DFT results

Ga5PAs2Sb2 [Cm], (010) surface, 8.2 Å film by HISS => calculated minimum direct band gap 1.721 eV
calcium tin oxide CaSnO₃ [R3̄], (112̄0) surface plane, 5.5 Å slab by GGA-PBEsol => calculated minimum direct band gap 2.374 eV